Simulation summary

At the SevenNet-0 (machine-learned potential) level, NaIrF6 (R-3m) shows an elastic modulus C11 of -14.64 GPa, an elastic modulus C12 of 62.03 GPa, an elastic modulus C13 of 20.69 GPa, an elastic modulus C33 of 44.32 GPa and an elastic modulus C44 of -2.29 GPa.

According to EAM (force field), WPtNi2Al4 (R3m) has an elastic modulus C11 of 74.09 GPa, an elastic modulus C12 of 104.5 GPa, an elastic modulus C13 of 44.49 GPa, an elastic modulus C33 of 147.3 GPa and an elastic modulus C44 of -11.42 GPa.

At the PBEsol level, MnFe2In3 (P4/mmm) (remark: not the ground state) shows an elastic modulus C11 of 168.1 GPa, an elastic modulus C12 of 73.83 GPa, an elastic modulus C13 of 85.81 GPa, an elastic modulus C33 of 108.7 GPa, an elastic modulus C44 of 65.14 GPa and a polycrystalline Poisson's ratio ν (Hill average) of 0.321.

According to MACE-MPA-0 (machine-learned potential), Ba2TeSe2 (I4/mmm) has an elastic modulus C11 of 71.79 GPa, an elastic modulus C12 of 33.69 GPa, an elastic modulus C13 of 5.63 GPa, an elastic modulus C33 of 87.93 GPa and an elastic modulus C44 of -1.57 GPa.

At the PBEsol level, HfMnAuRh (F-43m) (lattice fixed to that of HfMnIrRh) (remark: doubtful: two programs disagree under PBEsol) shows an elastic modulus C11 of 201.2 GPa.

According to PBEsol, Ac2SeTeBr2 (P-3m1) (remark: doubtful: the cell is unstable against strain in DFT) has an elastic modulus C11 of 69.89 GPa, an elastic modulus C12 of 95.44 GPa, an elastic modulus C13 of 22.51 GPa, an elastic modulus C33 of 61.83 GPa and an elastic modulus C44 of 14.42 GPa.

According to MACE-MPA-0 (machine-learned potential), ZrAuAg (I4mm) (remark: doubtful: the cell is unstable against strain in DFT) has an elastic modulus C11 of 132.8 GPa, an elastic modulus C12 of 137.5 GPa, an elastic modulus C13 of 107.2 GPa, an elastic modulus C33 of 263.6 GPa and an elastic modulus C44 of 51.66 GPa.

According to r2SCAN, Ba4N2S (Fd-3m) (remark: doubtful: the cell is unstable against strain in DFT) has an elastic modulus C11 of 35.45 GPa, an elastic modulus C12 of 43.28 GPa and an elastic modulus C44 of 14.95 GPa.

According to MACE-MPA-0 (machine-learned potential), TiFeO3 (R-3c) (remark: not the ground state; doubtful: it relaxed to a cell whose proportions differ from the given one's by over 8%) has an elastic modulus C11 of 128.0 GPa, an elastic modulus C12 of 253.7 GPa, an elastic modulus C13 of 92.68 GPa, an elastic modulus C33 of 133.2 GPa and an elastic modulus C44 of 17.16 GPa.

At the r2SCAN level, Hf4ZrAg5 (P4/mmm) shows an elastic modulus C11 of 103.7 GPa, an elastic modulus C12 of 131.0 GPa, an elastic modulus C13 of 105.7 GPa, an elastic modulus C33 of 158.7 GPa and an elastic modulus C44 of 59.07 GPa.

According to SevenNet-0 (machine-learned potential), Nb3CoNi2Si3 (P3m1) has an elastic modulus C11 of 165.4 GPa, an elastic modulus C12 of 119.0 GPa, an elastic modulus C13 of 128.9 GPa, an elastic modulus C33 of 199.6 GPa and an elastic modulus C44 of -67.48 GPa.

According to PET-OMat-S (machine-learned potential), Co4PtAl3 (P4mm) has an elastic modulus C11 of 153.7 GPa, an elastic modulus C12 of 183.3 GPa, an elastic modulus C13 of 133.1 GPa, an elastic modulus C33 of 222.5 GPa and an elastic modulus C44 of 100.7 GPa.

According to PET-OMat-S (machine-learned potential), Pt6Al (R-3) has an elastic modulus C11 of 317.3 GPa, an elastic modulus C12 of 208.2 GPa, an elastic modulus C13 of 135.9 GPa, an elastic modulus C33 of 345.3 GPa and an elastic modulus C44 of -3.64 GPa.

At the HSE06 level, ScAlO3 (R-3c) (remark: doubtful: the cell is unstable against strain in DFT) shows an elastic modulus C11 of 156.7 GPa, an elastic modulus C12 of 477.5 GPa, an elastic modulus C13 of 92.63 GPa, an elastic modulus C33 of 339.0 GPa and an elastic modulus C44 of 108.4 GPa.

According to r2SCAN, Pb (Im-3m) (remark: doubtful: the cell is unstable against strain in DFT) has an elastic modulus C11 of 27.54 GPa, an elastic modulus C12 of 51.21 GPa and an elastic modulus C44 of 16.18 GPa.

According to SevenNet-0 (machine-learned potential), HoIn2O4Cl (P4/mmm) has an elastic modulus C11 of 193.5 GPa, an elastic modulus C12 of 77.57 GPa, an elastic modulus C13 of 33.30 GPa, an elastic modulus C33 of 93.88 GPa and an elastic modulus C44 of -52.72 GPa.